Simulation summary

Within LAK on r2SCAN geometries, an O atom (neighbours Ga at 1.86 Å (which has 3 O), Zn at 2.00 Å (4 O), Zn at 2.10 Å (5 O), In at 2.19 Å (5 O); 2.54 Å from the defect) at an O vacancy (charge +1; the missing O was bonded to 2 Ga and 1 Zn; nearest metals Ga at 1.8 Å, Ga at 1.8 Å, Zn at 2.1 Å, Ga at 2.9 Å and Zn at 3.5 Å) in amorphous InGaZnO_x (In/Ga/Zn molar ratio 1/3/2) (remark: a learned potential made the glass; this form is never the stable one in HSE06) is found to have a s-orbital spin population in the atom's PAW sphere of 0.004 electrons and a p-orbital spin population in the atom's PAW sphere of 0.075 electrons.

Within LAK on r2SCAN geometries, a Zn atom (neighbours O at 1.89, 1.94, 2.00 and 2.05 Å; nearest metal Zn at 2.86 Å; 2.51 Å from the defect) at interstitial H (charge 0; as H on metal; nearest metals Zn at 1.7 Å, Zn at 1.8 Å, Zn at 2.5 Å, Zn at 2.8 Å and Zn at 2.8 Å) in amorphous In-Zn oxide (In:Zn = 1:3) (remark: a learned potential made the glass; the structure isn't a minimum in HSE06; this form is never the stable one in HSE06) is found to have a s-orbital spin population in the atom's PAW sphere of -0.002 electrons, a p-orbital spin population in the atom's PAW sphere of -0.002 electrons and a d spin density integrated over the atom's PAW sphere of 0.009 electrons.

Within HSE06 on r2SCAN geometries, a Ga atom (neighbours O at 1.81, 1.83 and 1.86 Å; nearest metal Ga at 2.76 Å; 1.86 Å from the defect) at an O vacancy (charge +1; the missing O was bonded to 3 Ga; nearest metals Ga at 1.5 Å, Ga at 1.9 Å, Ga at 2.2 Å, Ga at 3.2 Å and Ga at 3.6 Å) in a-Ga-Zn-O (cation ratio Ga:Zn = 5:1) (remark: a learned potential made the glass; this form is never the stable one in HSE06) is found to have a s-orbital spin population in the atom's PAW sphere of 0.051 electrons, a p-orbital spin population in the atom's PAW sphere of 0.081 electrons and a d spin density integrated over the atom's PAW sphere of 0.018 electrons.

A Zn atom (neighbours O at 1.93, 2.00 and 2.02 Å; H at 1.96 Å; nearest metal Ga at 2.92 Å; 1.96 Å from the defect) at an O vacancy holding one H (charge 0; as H on metal; the missing O was bonded to 2 Ga and 1 Zn; nearest metals Ga at 1.8 Å, Zn at 2.0 Å, Ga at 2.9 Å, Zn at 3.0 Å and Zn at 3.1 Å) in amorphous Ga-Zn oxide (Ga:Zn = 1:1) was studied in HSE06 on r2SCAN geometries (remark: a learned potential made the glass; this form is never the stable one in HSE06), where its s-orbital spin population in the atom's PAW sphere equals 0.020 electrons, its p-orbital spin population in the atom's PAW sphere equals 0.018 electrons and its d spin density integrated over the atom's PAW sphere equals 0.018 electrons.

Within HSE06 on r2SCAN geometries, an In atom (neighbours O at 2.06, 2.07, 2.14, 2.14 and 2.20 Å; nearest metal Zn at 2.94 Å; 4.93 Å from the defect) at an O vacancy (charge +1; the missing O was bonded to 1 In and 3 Zn; nearest metals In at 1.8 Å, Zn at 2.2 Å, Zn at 2.4 Å, Zn at 2.5 Å and Ga at 3.5 Å) in amorphous InGaZnO4 generated with a cooling rate of 270 K/ps (remark: a learned potential made the glass; it may ionize in a larger cell; this form is never the stable one in HSE06) is found to have a s-orbital spin population in the atom's PAW sphere of 0.003 electrons, a p-orbital spin population in the atom's PAW sphere of 0.001 electrons and a d spin density integrated over the atom's PAW sphere of 0.001 electrons.

A Zn atom (neighbours O at 1.94, 1.95, 1.96 and 2.21 Å; H at 1.78 Å; nearest metal Zn at 2.96 Å; 1.78 Å from the defect) at interstitial H (charge 0; as H on metal; nearest metals Zn at 1.8 Å, Zn at 1.8 Å, In at 2.1 Å, Zn at 2.9 Å and In at 3.5 Å) in amorphous InGaZnO_x (In/Ga/Zn molar ratio 5/1/6) was studied in r2SCAN meta-GGA (remark: a learned potential made the glass; the structure isn't a minimum in HSE06; this form is never the stable one in HSE06), where its s-orbital spin population in the atom's PAW sphere equals -0.006 electrons, its p-orbital spin population in the atom's PAW sphere equals 0.003 electrons and its d spin density integrated over the atom's PAW sphere equals 0.047 electrons.

An O atom (neighbours Ga at 1.86 Å (which has 4 O), Ga at 1.93 Å (3 O), Zn at 1.93 Å (4 O); 2.73 Å from the defect) at an O vacancy (charge +1; the missing O was bonded to 2 Ga and 1 Zn; nearest metals Ga at 1.7 Å, Zn at 2.6 Å, Zn at 3.1 Å, Ga at 3.2 Å and Zn at 3.5 Å) in amorphous InGaZnO_x (In/Ga/Zn molar ratio 1/3/6) was studied in HSE06 on r2SCAN geometries (remark: a learned potential made the glass; this form is never the stable one in HSE06), where its s-orbital spin population in the atom's PAW sphere equals 0.009 electrons and its p-orbital spin population in the atom's PAW sphere equals 0.037 electrons.

Within LAK on r2SCAN geometries, an O atom (neighbours Ga at 1.86 Å (which has 4 O), In at 2.10 Å (5 O), In at 2.20 Å (6 O); 2.3 Å from the defect) at interstitial H (charge 0; as H on metal; nearest metals In at 2.2 Å, In at 2.6 Å, Ga at 2.6 Å, In at 2.7 Å and In at 3.0 Å) in amorphous InGaZnO_x (In/Ga/Zn molar ratio 4/1/1) (remark: a learned potential made the glass; the structure isn't a minimum in HSE06; this form is never the stable one in HSE06) is found to have a s-orbital spin population in the atom's PAW sphere of 0.003 electrons and a p-orbital spin population in the atom's PAW sphere of 0.065 electrons.